Simulation summary

Q: What does ωB97X-D3(BJ) give for the vapor-phase ligand metathesis of MoOF4 with BCl3 giving MoOClF3 and BCl2F?
A: The interatomic distance R(Mo-Cl) of the newly created bond in the first product is 2.26 Å, the Mayer bond order (MBO) of the newly formed Mo–Cl bond in the first product is 1.08, the q_Hirshfeld(Mo) in product 1 is 1.05 e, the length of the newly formed B–F bond in the second product is 1.32 Å, the B–F Mayer bond order in the second product (new bond) is 1.27 and the q_Hirshfeld(B) in product 2 is 0.25 e.

Q: What does ωB97X-D3(BJ) give for the gas-phase insertion MoCp2Cl2 + SiH2 → Mo(SiH2Cl)Cp2Cl?
A: The r_Mo–Cl (broken bond, product geometry) is 3.76 Å, the product Mayer bond order for the broken molybdenum–chlorine bond is 0.04, the distance between the newly bonded Mo and Si atoms in the product is 2.48 Å, the MBO of the newly formed Mo–Si bond in the product is 0.80, the distance between the newly bonded Si and Cl atoms in the product is 2.12 Å and the MBO of the newly formed Si–Cl bond in the product is 0.98.